low-density a-InGaZnO4 (ρ = 4.75 g/cm³), In atom (bonded to 6 O at 2.12 to 2.45 Å), defect-free, quenched sample 8 by DFT-r2SCAN (remark: such values missed their lab check, which had only other elements; a learned potential made the glass) → C_Q(¹¹⁵In) -99 MHz, asymmetry η_Q of the quadrupole coupling tensor 0.57